Calculated properties

Calculations on molecular O2 trapped interstitially in an amorphous In/Ga/Zn oxide, In:Ga:Zn = 10:1:1 with DD-PBE0 (remark: a learned potential made the glass; not checked against measurements, and a related check on crystals missed) yield a standard deviation over sites beside voids of the effective correlation energy U of 0.43 eV.